Simulation summary

PBEsol predicts that Y substituting for La in LaAg2Al3 in P6/mmm (1 in 9) has a DOS within ~0.4 eV of E_F of 0.300 states/eV per atom. HSE06 gives a (010)-oriented Cs2BaCd2Se4 surface in C2/m (thickness t = 6.7 Å) a calculated band gap E_g of 1.25 eV. PBEsol predicts that Rb2Sr4Bi2O9F in Cm (far pair) (remark: doubtful: the cells may differ in a second way, such as a distortion that only some of them made, so their differences needn't come from the stated change) has an energy change ΔE on forming the pair from isolated defects of -1.468 eV. PBEsol gives the (0001) surface of Sc4Pd2Ag in R-3m (22.2 Å film) a work function of 2.76 eV. PBEsol predicts that FeCo2Pt in I-4m2 has a DOS within ~0.2 eV of E_F of 0.923 states/eV per atom, a ⟨v_F⟩ of 3.169 10⁵ m/s, a spin polarization P close to the Fermi level of -49.57 %, a G_H of 103.9 GPa, an isotropic Young's modulus in the Voigt–Reuss–Hill (VRH) scheme of 271.2 GPa and a second-order elastic constant C11 of 302.0 GPa. LDA predicts that Al in I4/mmm has a DOS within ~0.4 eV of E_F of 0.409 states/eV per atom. HISS gives the (110) surface of Cs2RuCl6 in Fm-3m (10.7 Å film) an E_vac − E_CBM of 5.25 eV. optB88-vdW predicts that an ultrathin sheet of TaMoReSe6 in Cm (1 layer thick) has a calculated band gap E_g of 0.92 eV. r2SCAN predicts that V9W2 in C2/m has a mean separation ⟨d⟩ between tungsten and its 8 closest neighbors of 2.627 angstrom. r2SCAN predicts that WPt2Ni in I4/mmm has a formation enthalpy of -0.24 eV/atom. PET-OMAD-S (machine-learned potential) predicts that SrGaSb in Pnma has a mean atomic volume of 29.4 A^3/atom. r²SCAN+rVV10 gives iron substituting for silicon (site 1 of 2) in β-B3Si (1/8 substitution) a calculated energy gap between occupied and unoccupied states of 0.163 eV.